Computed values

At the GFN1-xTB (tight binding) level, Al5P4As (Imm2) shows a Debye temperature derived from elastic moduli of 447.8 K.